Computed values

β-MgMoO4, substitutional Se on the O site (site 1 of 5), substituted fraction x = 1/32
functional: r2SCAN
remark: doubtful: the cell isn't fully relaxed
substitution energy E_sub: 5.30 eV

CaMg6Gd (space group P-6m2)
functional: r2SCAN
magnetic moment per atom: 1.03 μB per atom

CoFeGe2Sc (space group I-4m2)
functional: LDA
remark: doubtful: it includes the strain energy of another functional's geometry
ΔEf: -0.52 eV per atom

Al4Ga2N5P (space group P3m1), neutral N self-interstitial, pure-element reservoirs, 36-atom supercell
functional: r2SCAN
defect formation enthalpy ΔHf: -0.58 eV

CaIn2S3Te (space group C2)
functional: HSE06
volumetric mass density: 4.104 g/cm³
mean nearest-neighbour distance: 2.567 Å
a-axis length: 6.589 Å
lattice parameter b: 11.72 Å
c-axis lattice parameter: 6.028 Å
β angle of the conventional unit cell: 120.9 deg

CGeSi6 (space group Pmm2)
functional: r2SCAN
density of states within about 0.4 eV of the Fermi energy: 0.055 states/eV per atom

BiLa6O6Sb (space group Cm)
functional: PBEsol
ΔEf: -2.87 eV per atom

AuBa2Mg, (110)-oriented film, ≈8-Å-thick layer with the outermost Au substituted by Cu, indices in the ordered crystal's lattice basis
functional: PBEsol
mean nearest-neighbour distance: 3.349 Å
thickness d from the bottommost to the topmost atom: 5.734 Å
distance from a substituted site to the nearest host atom in the film: 3.124 Å

Al6P5As (space group C2)
functional: HSE06
B0: 88 GPa

Ca3Pd(100) slab (space group Pnma), thickness t = 7.7 Å
functional: PBEsol
γ_surf: 0.63 J m⁻²

GeMnTe3 (space group R-3)
functional: LDA
density of states within about 0.2 eV of the Fermi energy: 0.537 states/eV per atom
near-EF spin polarization: 40.44 %
largest local magnetic moment (spin contribution): 3.506 μ_B

Mg6Sr2Zn3(10-10) slab (space group P-62m), thickness t = 7.4 Å
functional: HSE06
E_vac − EF: 3.15 eV

CrIr3Ru2 (space group Amm2)
functional: MACE-MPA-0 (machine-learned potential)
polycrystalline transverse sound velocity: 3.473 km s⁻¹
elastic Debye temperature θD: 478.7 K

C5Si4W (space group P3m1), substitutional Ga on the Si site (site 2 of 4), substituted fraction x = 1/16
functional: r2SCAN
substitution energy E_sub: 1.90 eV

Au2Sn3(10-11) slab (space group R-3c), thickness t = 11.7 Å
functional: PBEsol
E_vac − EF: 4.47 eV

Ni2SeTe2 (space group P-1), (001) surface, 14.9 Å film
functional: r2SCAN+rVV10
density of states within about 0.2 eV of the Fermi energy: 0.657 states/eV per atom